First-principles data

Pt₂CoFe₉ (C2/m), +4.5% biaxial strain in the (001) plane
functional: SevenNet-l3i5 (machine-learned potential)
average volume per atom: 13.2 Å3/atom

RbIF (I4/mmm)
functional: HSE06
average volume per atom: 31.3 Å3/atom